Simulation summary

| Compound | Space group | Case | Theory | Remark | Smallest-magnitude principal value of the ¹³C hyperfine tensor [MHz] | Intermediate-magnitude principal value of the ¹³C hyperfine tensor [MHz] | ¹³C hyperfine principal value A_zz (largest in magnitude) [MHz] | Core spin-polarisation contribution to the ¹³C Fermi contact term [MHz] |
|---|---|---|---|---|---|---|---|---|
| 4H-SiC | P63mc | P on Si's site next to interstitial O, 4H polytype, charge 0, spin 1/2, on the hexagonal site of Si, about Cs symmetry, nucleus: C with 4 Si at 1.88 to 1.90 Å, 3.52 Å from the atom with the most spin, mean of 2 alike | HSE06 | this charge is never the stable one | 19.2 | 19.4 | 20.1 | 0.46 |
| diamond (C) | - | chlorine on a lattice site (Cl_C), charge +2, spin 1/2, about C3v symmetry, nucleus: C with 4 C at 1.51 to 1.55 Å, 4.29 Å from the atom with the most spin, mean of 3 alike | HSE06 | - | 7.49 | 7.55 | 8.96 | 0.23 |